Hg₂NBr (No. 160) (P = 8 GPa) was studied in PET-OMat-S+D3(BJ) (machine-learned potential), where its lowest optical-branch frequency at the BZ center (negative for an imaginary mode) equals 17.54 cm-1.